First-principles data

According to r2SCAN ΔSCF on HSE06 geometries, a Si atom (bonded to 4 O at 1.59 to 1.77 Å; 3.9 Å from the defect's centre; 3.0 Å into the amorphous SiO2 from the interface) at an O vacancy (charge +2; 4.6 Å into the amorphous SiO2 from the interface) in a stack of SiO2 on 4H-SiC(1-100) (remark: atoms' shifts narrowly missed their lab check; one small model of the interface; atoms move off their sites; the frozen core made Si's shifts 12% too large in test molecules; not converged with the cell's size) has a Si 2p core-level shift (CLS) referenced to the same atom in the defect-free cell of 1.06 eV.

At the PBEsol ΔSCF on HSE06 geometries level, a Si atom (bonded to 4 O at 1.61 to 1.66 Å; 3.8 Å from the defect's centre; 0.8 Å into the amorphous SiO2 from the interface) at interstitial O (charge 0; 1.8 Å into the amorphous HfO2 from the interface) in a stack of amorphous HfO₂ film on amorphous SiO₂ (remark: atoms' shifts narrowly missed their lab check; one small model of the interface; includes a wider rearrangement of the stack; atoms move off their sites; the frozen core made Si's shifts 12% too large in test molecules) shows a ΔBE(Si 2p) vs. the interior mean of defect-free amorphous SiO₂ of 0.16 eV, a silicon 2p chemical shift excluding final-state screening, referred to the average photoemission line inside the amorphous SiO₂ film without the defect of 0.47 eV and a final-state shift ΔEFS(Si 2p) vs. the mean line inside a-SiO₂ without the defect of -0.31 eV.

According to r2SCAN ΔSCF, In on Ge's site next to Si on Ge's site in diamond-cubic Ge (space group Fd-3m) (at the measured lattice, charge -1, atom: Si with 3 Ge at 2.39 Å and 1 In at 2.52 Å, part of the defect) (remark: such values missed their lab check; one k-point can split like atoms by about 0.3 eV; the frozen core may make Si's shifts 10 to 20% too large) has a Si 2p core-level binding energy shift relative to substitutional Si on the Ge site in charge state 0 of -0.69 eV, an initial-state component of the Si 2p XPS chemical shift, referenced to silicon substituting for germanium in the 0 charge state of -0.68 eV and a Si 2p XPS shift due to final-state effects (referenced to silicon substituting for germanium in the 0 charge state) of -0.01 eV.

According to HSE06 ΔSCF on r2SCAN geometries, a Si(Ga)-Ca(Ga) pair in β-Ga₂O₃ (space group No. 12) (charge 0, on the Ga site with 6 O at 1.94 to 2.07 Å and the Ga site with 4 O at 1.84 to 1.87 Å, atom: Si with 4 O at 1.61 to 1.66 Å, part of the defect) (remark: such values missed their lab check; the frozen core may make Si's shifts 10 to 20% too large) has a Si 2p core-level binding energy shift relative to substitutional Si on the Ga site in charge state +1 of -0.43 eV.